DFT results

optB88-vdW//r²SCAN+rVV10 predicts that the reaction HfCl4 → HfCl3* + Cl* at a full inhibitor layer of 1,3-dimethylimidazol-2-ylidene (bound by IMe → C5H7N2* + ½ H2; 3.8 per nm²) on bare Ru(0001) slab (1.57 nm² cell) (remark: not checked against measurements; an unconfirmed saddle) has a transition-state energy relative to the separated reactants of 1.41 eV, a surface reaction barrier starting from the adsorbed state of 2.04 eV and a transition-state energy difference between the inhibited and uninhibited surfaces (inhibited − uninhibited, each at its best site) of 3.65 eV.

HSE06-D3(BJ)//r²SCAN+rVV10 gives the reaction Mo(CO)6 → Mo(CO)5* + CO at a full inhibitor layer of ethanethiol (bound by EtSH + OH* → C2H5S* + H2O; 4.5 per nm²), less one molecule per cell, on OH-terminated amorphous Al2O3 (7.2 OH nm⁻²) (1.11 nm² cell) (remark: not checked against measurements; one patch of a glass that a learned potential made; the slab has a lower form) a transition-state energy relative to the separated reactants of 0.51 eV, a surface reaction barrier starting from the adsorbed state of 1.26 eV, an E(adsorbed products) − E(separated reactants) of 0.16 eV and a reaction energy from the separated reactants to the separated products of 0.17 eV.

r²SCAN+rVV10 predicts that the reaction Ru(C6H6)(chd) → Ru(C6H6)* + chd (Ru(C6H6)(chd) = (benzene)(1,3-cyclohexadiene)ruthenium) at a full inhibitor layer of bis(dimethylamino)dimethylsilane (bound by SiMe2(NMe2)2 + H* → SiC4H12N* + C2H7N; 2.1 per nm²), less one molecule per cell, on OH-terminated amorphous SiO2 (4.1 OH nm⁻²) (1.45 nm² cell) (remark: not checked against measurements; from a constrained structure, not a true saddle; one patch of a glass that a learned potential made; the constraint may raise the top; the reference layer relaxed to a lower form; the slab has a lower form; the true top may be higher) has a transition-state energy relative to the separated reactants of 2.94 eV, a surface reaction barrier starting from the adsorbed state of 3.73 eV and a transition-state energy difference between the inhibited and uninhibited surfaces (inhibited − uninhibited, each at its best site) of 2.33 eV.

r²SCAN+rVV10 gives the reaction HfCl4 → HfCl3* + Cl* at a full inhibitor layer of methanesulfonic acid (bound by MeSO3H → CH3SO3* + ½ H2; 6.1 per nm²), less one molecule per cell, on bare W(110) (1.48 nm² cell) (remark: not checked against measurements; from a constrained structure, not a true saddle; the inhibitors move aside, over an unknown barrier; the top may be a constrained point on the way into the layer) a transition-state energy relative to the separated reactants of -0.71 eV and a transition-state energy difference between the inhibited and uninhibited surfaces (inhibited − uninhibited, each at its best site) of 2.31 eV.